Computed values

[ωB97X-D3(BJ)] gas-phase proton-transfer reaction MoF5 + CH3OH → Mo(CH3O)F4 + HF: Mo–F bond distance (reacting bond, first reactant) = 1.81 Å, MBO of the reacting Mo–F bond in reactant 1 = 0.96, Hirshfeld stockholder charge of the first reactant's molybdenum atom = 1.08 e, H–O bond length (reacting bond, second reactant) = 0.96 Å, MBO(H–O) for the reacting bond in the second reactant = 0.98
[ωB97X-D3(BJ)] gas-phase silyl group transfer between MoF5 and SiH2Cl2 producing Mo(SiHCl2)F4 and HF: Mo–F bond distance (reacting bond, first reactant) = 1.81 Å, MBO of the reacting Mo–F bond in reactant 1 = 0.96, Hirshfeld stockholder charge of the first reactant's molybdenum atom = 1.08 e, H–Si bond length (reacting bond, second reactant) = 1.47 Å, MBO(H–Si) for the reacting bond in the second reactant = 0.94